Calculated properties

Compound, Symmetry, Case, Method, Ionization energy [eV]
ZnInAsSe, R3m, (11-20) surface, r²SCAN, 5.40